{"formula": "YAcO₂S", "sg": "P4mm, no. 99", "xc": "HSE06", "theoretical band gap [eV]": 4.43}
{"formula": "YVFe₂", "sg": "P4/mmm, no. 123", "xc": "r2SCAN", "permittivity at 633 nm (ε1)": -3.6, "permittivity at 633 nm (ε2)": 24}
{"formula": "Ba2Pt3AuIn4", "sg": "P-4m2", "xc": "r2SCAN", "formation energy [eV per atom]": -0.76}
{"formula": "Hf₄AlAsN₂", "sg": "P6̄m2, no. 187", "xc": "r2SCAN", "nearest neighbours (Hf–N) [Å]": 2.26, "nearest neighbours (Hf–As) [Å]": 2.67, "nearest neighbours (Hf–Al) [Å]": 2.94}
{"formula": "YMgCu₂", "sg": "Fm3̄m, no. 225", "xc": "r2SCAN", "absorption of a small sphere in water (400 to 700 nm) [μm²/μm³]": 31, "absorption of a small sphere in water (700 to 1350 nm) [μm²/μm³]": 4.6}
{"formula": "EuZrS₃", "sg": "Pnma, no. 62", "xc": "r2SCAN", "formation energy [eV per atom]": -2.10}
{"formula": "Cs3NdBi2Te6", "sg": "C2/m", "xc": "r2SCAN+rVV10 shifted to the HSE06 gap", "refractive index at 589 nm (perpendicular to the ab plane)": 3.18, "refractive index at 589 nm (along b)": 3.84, "refractive index at 589 nm (along a)": 3.86}
{"formula": "TaRuS4", "sg": "Pmn21", "xc": "r2SCAN+rVV10", "states at the Fermi level [per eV per atom]": 0.18}